AgS<sub>2</sub>(001) surface in Pa-3, 15.3 Å film by r2SCAN -> calculated energy band gap 0.00 eV
Ga<sub>3</sub>Zr<sub>5</sub>, film with its surfaces parallel to the (101) planes, about 7 Å thick, with Al for the outermost Ga by HSE06 -> calculated energy band gap 0.00 eV